Compound & Case & Method & Remark & Result \\
\hline
substitutional O impurity at a lattice site 3.8 Å beneath the (100) surface of Ir & O displaced from the lattice site after relaxation & BEEF-vdW on rescaled rev-vdW-DF2 geometries & the same calculation in rev-vdW-DF2 missed its lab check on pure metals; the real surface reconstructs, unlike this one & substitution energy ΔE$_{sub}$ (O reservoir: H$_2$O gas minus H$_2$, Ir reservoir: solid Ir) 4.40 eV \\
Cu in place of one Si atom 1.6 Å below the Ni/Si-terminated NiSi(010) surface & axes b < a < c & BEEF-vdW on rescaled rev-vdW-DF2 geometries & the same calculation in rev-vdW-DF2 missed its lab check on pure metals & substitutional formation energy E$_{form}$ (Cu supplied by solid copper, Si removed to solid silicon) 1.13 eV; E$_{seg}$ (vs. equivalent site 5.0 Å deep, negative when this site is preferred) -0.05 eV \\
H substituting for one Si atom at a depth of 6.1 Å in Si-terminated CoSi$_2$(111) & H sits at the side of the vacancy, whose formation is included & RPBE on rescaled rev-vdW-DF2 geometries & the same calculation in rev-vdW-DF2 missed its lab check on pure metals; the thin clean slab is slightly more stable with its upper planes slid & substitution energy (H taken from gaseous ½ H2, Si returned to solid Si) 2.10 eV \\
N in place of one Al atom in the top plane of the Al-terminated Al3Ta(110) surface & N relaxes off the site & r2SCAN+rVV10 on rescaled rev-vdW-DF2 geometries & the same calculation in rev-vdW-DF2 missed its lab check on pure metals & formation energy of substitutional N at the Al site relative to NH$_3$(g) − 3/2 H$_2$(g) and Al(s) 2.00 eV; E$_{seg}$ (vs. equivalent site 5.3 Å deep, negative when this site is preferred) -0.67 eV \\
Ni in place of one Al atom 2.4 Å below the Al(111) surface & - & BEEF-vdW on rescaled rev-vdW-DF2 geometries & the same calculation in rev-vdW-DF2 missed its lab check on pure metals & E$_{sub}$ (Ni replacing Al, vs. solid Al and FM solid Ni) -0.74 eV; E$_{seg}$ (vs. equivalent site 4.7 Å deep, negative when this site is preferred) 0.06 eV \\
N substituting for one Al atom at a depth of 5.8 Å in Al-terminated RuAl(100) & N displaced from the lattice site after relaxation & r2SCAN+rVV10 on rescaled rev-vdW-DF2 geometries & the same calculation in rev-vdW-DF2 missed its lab check on pure metals & formation energy of substitutional N at the Al site relative to NH$_3$(g) − 3/2 H$_2$(g) and Al(s) 4.97 eV \\
N substituting for one Si atom at a depth of 1.5 Å in Si-terminated IrSi(011) & lattice constants ordered b < a < c, nitrogen displaced from the site upon relaxation & RPBE on rescaled rev-vdW-DF2 geometries & the same calculation in rev-vdW-DF2 missed its lab check on pure metals & formation energy of substitutional N at the Si site relative to NH$_3$(g) − 3/2 H$_2$(g) and Si(s) 4.67 eV; E$_{seg}$ (vs. equivalent site 4.5 Å deep, negative when this site is preferred) -0.82 eV \\
substitutional Mg impurity at a lattice site 3.0 Å beneath the (100) surface of Mo & - & RPBE on rescaled rev-vdW-DF2 geometries & the same calculation in rev-vdW-DF2 missed its lab check on pure metals & substitutional formation energy E$_{form}$ (Mg supplied by solid magnesium, Mo removed to solid molybdenum) 0.69 eV \\